Simulation summary

The reaction Ga* + 3 F* + 2 PMe3(g) → GaF3(PMe3)2(g) at the added Ga atom (originally bonded to 6 F) on GaF3(01-12) with one added GaF3 unit (surface unit cell of 2.01 nm²) was studied in ωB97M-V//r2SCAN+rVV10 (remark: not checked against measurements), where its energy of the overall reaction per atom removed equals 0.42 eV.
Si on Hf's site next to Ti on Hf's site in HfSiO4 in I41/amd (charge +1, spin 1/2, about C1 symmetry) was studied in r2SCAN on HSE06 geometries, where its net spin magnetization summed over all Hf sites equals -0.01 electrons, its net spin magnetization summed over all O sites equals 1.03 electrons, its net spin magnetization summed over all Si sites equals -0.02 electrons and its net spin magnetization summed over all Ti sites equals 0.00 electrons.